## Ti2MoC3 (space group Pnma)
linear response in PBEsol results
electron-phonon coupling constant λ: 1.01